Computed values

r2SCAN-D4//ωB97X-D3(BJ) run on gas-phase DEA reaction GaH₃(AsH₃) + e⁻ → GaH₂(AsH₃)⁻ + H (remark: not checked against measurements) finished: 0 K thermochemical threshold energy = 2.22 eV
r2SCAN+rVV10 run on wurtzite AlN with 12.5% Ga and 12.5% Y on the cation sublattice, fully relaxed Al₃₆Ga₆Y₆N₄₈ supercell, one special quasi-random structure finished: ε⊥^S (static, E ⊥ c) = 9.09, static k value along c at fixed strain = 10.86
LAK + Boltzmann transport with a constant relaxation time run on ThCr2Si2-type SrPd2Sb2 (space group I4/mmm), r2SCAN structure (remark: the same calculation in r2SCAN missed its lab check on Hall coefficients for a constant mean free path) finished: ordinary RH at 295 K (H ∥ a, low-field limit, negative if electron-like) = 1.18 ×10⁻¹⁰ m³/C, normal Hall coefficient at 295 K in a weak magnetic field parallel to c (negative for n-type conduction) = -0.732 ×10⁻¹⁰ m³/C, ordinary ⟨RH⟩ (295 K, B → 0, orientation average) = 0.545 ×10⁻¹⁰ m³/C
DFT (r2SCAN) run on InGaZnO₄ quenched into the amorphous state at 3 K ps⁻¹, O atom (bonded to 1 In, 1 Ga and 1 Zn; 3.28 Å from the defect) at interstitial H (charge -1; as H on metal; nearest metals In at 1.8 Å, Ga at 1.9 Å, Ga at 2.5 Å, Ga at 2.8 Å and In at 3.8 Å) (remark: such values missed their lab check; a learned potential made the glass; usually not the lowest form at this charge; includes a lasting rearrangement of the glass) finished: ¹⁷O quadrupolar coupling constant C_Q = 4.75 MHz, EFG tensor asymmetry = 0.46
r2SCAN-D4//ωB97X-D3(BJ) run on the gas-phase dissociative ionization e⁻ + TeO2F → TeO2 + F⁺ + 2 e⁻ (remark: not checked against measurements) finished: 0 K thermochemical threshold energy = 20.14 eV
CCSD(T)//PBE0-D3(BJ) run on gas-phase reaction SbH2F → SbH + HF (remark: not checked against measurements; the products need a change of spin) finished: ΔH‡ (298 K), one step = 223.2 kJ/mol
r2SCAN+rVV10 run on 1,2,4-triazole adsorbed on bare Cu2O(111), molecular adsorption, coverage 0.81 nm⁻² finished: deformation energy of the substrate = 0.45 eV, adsorbate distortion energy = 0.10 eV, interaction term of the adsorption energy, with adsorbate and surface in their deformed geometries = -2.49 eV, dispersion component of the adsorption energy from the nonlocal correlation functional = -0.26 eV
LAK ΔSCF on r2SCAN geometries run on amorphous Al2O3 between TiN(001) electrodes with 5.2 more O per nm², O atom (bonded to 2 Al at 1.80 to 1.82 Å and 1 Ti at 1.91 Å; 2.5 Å from the defect's centre; 1.8 Å into the amorphous Al2O3 from the electrode's outer plane) at an O vacancy (1.9 Å into the amorphous Al2O3 from the electrode's outer plane) in a stack (remark: atoms' shifts narrowly missed their lab check; one small model of the interface; the stack has a lower, rebuilt form; the oxide's binding energies are probably too high) finished: O 1s binding energy relative to the Fermi level, calibrated to one measured line = 530.59 eV
harmonic transition-state theory on optB88-vdW//rev-vdW-DF2 run on CN(ads) → C(ads) + N(ads) on Al₃Sc(111) with Al/Sc termination (remark: the same calculation in rev-vdW-DF2 missed its lab check on barriers; an adsorbed atom has sunk below the surface) finished: common logarithm of the rate constant of the back reaction in s⁻¹ per site, at 300 °C and unit coverages = -1.1
HSE06 on r2SCAN geometries run on In-Ga-Zn oxide (amorphous, 3:1:2 metal atomic ratio), In atom (bonded to 6 O; 3.98 Å from the defect) at an O vacancy (charge 0; the missing O was bonded to 1 In, 1 Ga and 2 Zn; nearest metals Ga at 1.7 Å, Zn at 1.8 Å, Zn at 1.9 Å, In at 2.6 Å and Ga at 3.3 Å) (remark: such values missed their lab check, which had only other elements; a learned potential made the glass) finished: nuclear quadrupole interaction constant C_Q(¹¹⁵In) = 294 MHz
HSE06-D3(BJ)//r2SCAN+rVV10 run on H-covered Si(110) with one adatom bound to each topmost Si, etch step (*Si)(*SiH)2SiF + HF(g) + HF(g) → (*SiH)2SiF2 + *SiH + HF(g) (HF breaking the Si-Si back bond, with a second HF as the proton's relay), 1.25 nm² surface cell (remark: its k-points omit Γ, so the gap may be too wide) finished: calculated energy gap Eg of the thin slab with its surface states prior to the reaction = 2.51 eV, slab valence band maximum (VBM) including surface states, relative to vacuum, before reaction = -5.69 eV, lowest unoccupied level of the slab relative to the vacuum level before reaction = -3.18 eV, calculated post-step slab gap (thin slab, incl. surface states, free of gaseous products) = 2.55 eV, highest occupied eigenvalue of the reacted slab, referenced to the vacuum level, with no gas-phase products present = -5.94 eV, slab LUMO energy vs. vacuum after reaction, with any gas-phase product removed = -3.39 eV
PBE0-D3(BJ)/SMD//B3LYP-D4 with no outer waters run on aqueous conversion of [Ti(C6H4O2)(OH)3(H2O)]⁻ (distorted octahedral, singlet, ligand bound by 2 phenolic O) to [Ti(C6H4O2)(OH)3]⁻ (trigonal bipyramidal, singlet, ligand bound by 2 phenolic O), balanced by liquid water; ligand, in any protonation state: catecholate (remark: not checked against measurements) finished: standard Gibbs energy change (ΔG°, 25 °C) = -10.0 kJ/mol
r2SCAN+rVV10 run on HfO₂:Al,Sc (P21/c monoclinic), Al on 3.12% and Sc on 3.12% of cation sites, compensating vacancies on 1.56% of O sites, fully relaxed Hf₃₀AlScO₆₃ supercell, one special quasi-random structure finished: monoclinic cell angle = 99.6 °, crystal volume per cation-sublattice site = 34.04 Å3
HSE06-D3(BJ)//r2SCAN+rVV10 run on a-SiO₂ with an OH site density of 4.1 sites/nm², (1-ethyl-1,4-cyclohexadiene)(ethylbenzene)ruthenium adsorbed on a full inhibitor layer of trimethoxy(propyl)silane (bound by Si(nPr)(OMe)3 + H* → SiC5H13O2* + CH4O; 2.8 per nm²), less one molecule per cell,, 1.45 nm² supercell (remark: not checked against measurements; one patch of a glass that a learned potential made; the slab has a lower form) finished: energy of molecular adsorption, with negative values meaning bound = -1.02 eV
r2SCAN + spin-orbit coupling + Boltzmann transport with a constant mean free path run on La₂BiN (space group #129), crystal structure from r2SCAN (remark: not checked against measurements; without dispersion, so weakly bound layers or chains may lie too far apart; its Fermi surface is small, so slight doping could change this greatly; it has a gap, or nearly one, in some functional, so may be no metal) finished: transverse orbital magnetoresistance ratio averaged over three axes for field times mean free path of 100 T nm = 5.9 %, transverse orbital magnetoresistance ratio averaged over three axes for field times mean free path of 1000 T nm = 170 %, three-axis-averaged longitudinal orbital magnetoresistance at Bλ = 100 T·nm = 1.3 %, three-axis-averaged longitudinal orbital magnetoresistance at Bλ = 1000 T·nm = 17 %
optB88-vdW on rev-vdW-DF2 geometries run on clean Ru(0001) single-crystal surface, ordered monolayer of the alkyne C6H10 (R-C≡CH → RCC* + ½ H2, R = butyl), 3.97 molecules per square nanometre, with 1 in the computational cell (remark: not checked against measurements) finished: reaction energy per molecule relative to the uncoated surface and gas-phase molecules (negative = favorable) = -2.72 eV
DFT (r2SCAN) run on H interstitial in amorphous In-Ga-Zn-O (In:Ga:Zn = 1:3:6), mean over O[2Ga+1Zn] environments (remark: a learned potential made the glass; not checked against measurements) finished: relative energy with respect to the average oxygen site, charge +1 = 0.11 eV
HSE06 (relaxed in HSE06) run on N on O's site in amorphous In-Ga-Zn oxide (In:Ga:Zn = 2:3:1), at an O site originally bonded to Ga at 1.84 Å, Ga at 1.85 Å, In at 2.16 Å, Fermi level at the conduction band minimum, against ½N2 and ½O2 (remark: a learned potential made the glass; not checked against measurements, and a related check on crystals missed; one site in one model) finished: energy required to form the defect in charge state +1 = 6.48 eV, energy required to form the defect in charge state 0 = 4.63 eV, energy required to form the defect in charge state -1 = 3.67 eV
DFT (r2SCAN) run on SnS-type phase of monolayer SnS, uniaxial strain ε = +4% (zigzag), other in-plane axis fixed, optimized from a polar initial guess (remark: not checked against measurements) finished: armchair 2D stress σac (positive = tensile) = 0.58 N/m, zigzag 2D stress σ_zig (positive = tensile) = 1.42 N/m
hybrid DFT (HSE06) run on Al₂O₃/As-terminated GaAs(001), As atom (bonded to 1 Al at 2.41 Å, 2 Ga at 2.51 to 2.53 Å and 1 As at 2.53 Å; 1.1 Å into the GaAs from the interface) in a stack (remark: one small model of the interface) finished: ground-state intrinsic atomic orbital (IAO) charge on the arsenic atom = -0.12 e
ωB97X-D3(BJ) run on gaseous BHBr2⁻, doublet, anion of: dibromoborane finished: B–H distance = 1.200 Å, distance from the boron centre to a ligand bromine atom = 2.027 Å, θ_Br-B-Br = 112 °, Br–B–H interatomic angle = 112 °
RPBE run on MgCu₄In (space group #216) (remark: not checked against measurements) finished: λ = 0.399, transport EPC constant λtr = 0.393, ωln (log-averaged phonon frequency) = 12.1 meV
PBE0-D3(BJ)//ωB97X-D3(BJ) run on O⁺ fragment ion production via e⁻ + WO₂F → WOF + O⁺ + 2e⁻ in the gas phase (remark: not checked against measurements) finished: 0 K thermochemical threshold energy = 20.79 eV
DFT (r2SCAN) run on diamond (C), F hopping between interstitial positions, path: the lowest for long-range travel, charge -1 (remark: depends on the cell's size; a rival form or path lies close; this method missed its lab check) finished: pressure derivative of the migration barrier, dE_m/dP = -0.7 Å3, lowest slope of migration energy vs. tensile biaxial strain in the (001) plane among hop orientations = 1 meV/%, strain derivative of the migration barrier for biaxial strain in the (001) plane (tensile positive), maximum over orientations = 107 meV/%, min. dE_m/dε over orientations (uniaxial stress ∥ [110], tensile ε > 0) = -181 meV/%, (∂Em/∂ε)_max over orientations, uniaxial stress along [110], tension positive = 287 meV/%
DFT (PBEsol) run on uncharged 180° domain wall in an NbOI2-type monolayer of NbOBr2, at +2% strain along the metal-oxygen chain axis with the other axis held, started within a pair of chains, two walls per 2 cells (remark: not checked against measurements; the wall may be at a saddle, and functionals differ widely) finished: DW energy EDW (negative if the striped state is preferred) = 1.58 meV/Å, peak polar displacement between the walls normalised to that of the uniformly polarised layer = 0.98
DFT (PBEsol) run on wurtzite GaN (space group P63mc), Zr migration by the vacancy mechanism, path: the lowest for long-range travel, on Ga's site, paired with a vacancy of Ga, charge -2 (remark: not checked against measurements) finished: activation barrier for hopping = 2.55 eV
r2SCAN+rVV10 run on wurtzite AlN with 16.7% Zn and 16.7% Ti on the cation sublattice, (0001) film, biaxial strain ε = +2%, one quasi-random cation arrangement in an Al₃₂Zn₈Ti₈N₄₈ cell (remark: this method missed its lab check) finished: ordinary component of the high-frequency dielectric tensor, E ⊥ c = 5.33, electronic dielectric constant along [0001] = 5.65
PBE0-D3(BJ)/SMD//B3LYP-D4 run on splitting of YCl₂(H₂O)-OY(OH)₂(H₂O) (Y₂O₃ model cluster) at the Y–O bond by H₂O₂ (its O–O bond remaining unbroken) under aqueous conditions, 3 additional explicit waters, etchant concentration 1 mol/L, via initial coordination of the entering group to the metal (remark: this method missed its lab check; the metal has fewer neighbors than in many solids, so may react far more easily than its film; the metal may hold too few waters; ωB97M-V's barriers on metals are below measured ones; forms with a further bridge, which can be much lower, were left out) finished: Δ‡G at 25 °C (greatest increase from the reactants or any preceding local minimum) = 33.4 kJ/mol, per-bond log10 TST rate (rate in s⁻¹) for 1 M etchant at T = 25 °C = 6.9
RPBE//rev-vdW-DF2 run on reaction MoH2Cp2* → MoH2(cyclo[CCHCHCHCH])(Cp)* + H* on Mo(110) precovered with 11.4 O per nm², surface cell area 1.75 nm² (remark: the layer has a lower arrangement that the search missed; the barrier may be far too high, as the path may not begin at the reactant's lowest pose; the layer rearranges into a higher form than its reference, and a lower one may exist; the reactant is unbound in this method, so this means little) finished: activation energy (Ea) relative to the adsorbed reactant state = 1.05 eV
vdW-DF2 run on SiH₄ on bare CoSi₂(111) terminated by a Si-Co-Si trilayer, coverage 0.91 per nm², reacted: split into SiH3 (on Co) and H (on Co and Si), 1 Si-H bond opened (remark: not checked against measurements; other products may be lower) finished: reactive adsorption energy from the gas (negative if exothermic) = -0.47 eV
DFT (r2SCAN) run on substitutional nitrogen impurity (N_O) in an amorphous oxide of In and Zn in the atomic ratio 2:1, charge -1, as a nitride ion, with N bonded to Zn at 1.90 Å, Zn at 1.96 Å, In at 2.13 Å, In at 2.15 Å (remark: a learned potential made the glass; in a larger cell the conduction band may take its electrons) finished: highest harmonic vibrational frequency of the defect atoms (host fixed) = 689 cm⁻¹, Bader charge on that N atom = -1.51 e
DFT (r2SCAN) run on TiNiAs (space group Pnma), r2SCAN structure, axes b < a < c finished: Sharvin conductance per unit area through the (111) plane = 0.335 ×10¹⁵ S/m²